Simulation summary

spinel CaFe2O4 | r2SCAN+U | largest atomic moment 4.02 μB | magnetisation 0.00 T | lead of parallel spins over the best other order -16.6 meV per magnetic atom; vs measured: CaFe2O4 (Pnma): ordered moment = 4 μB (for Fe, 4.2 K)